Calculated properties

PBEsol on HSE06 geometries predicts that the complex formed by a missing In atom and N replacing O in InGaZnO4 (IGZO) [P2/m, #10] (Ga and Zn ordered in rows, charge 0, spin 1, on the In site with 6 O at a mean 2.19 Å and the O site with 1 Ga and 3 In at a mean 2.15 Å, about C1 symmetry, nucleus: In with 5 O at 2.09 to 2.26 Å and 1 N at 2.45 Å, 2.45 Å from the atom with the most spin) has a quadrupole coupling eQVzz/h of ¹¹⁵In of 202 MHz and a net spin on the atom (in its Voronoi cell) of 0.043 electrons.
PBEsol on HSE06 geometries predicts that Cr replacing In in bixbyite indium(III) oxide [Ia-3, #206] (charge +1, spin 1, on the In site with 6 O at a mean 2.19 Å, about C2 symmetry, nucleus: In with 6 O at 2.16 to 2.30 Å, 3.79 Å from the atom with the most spin, mean of 2 alike) has a quadrupole coupling eQVzz/h of ¹¹⁵In of 164 MHz and a net spin on the atom (in its Voronoi cell) of 0.002 electrons.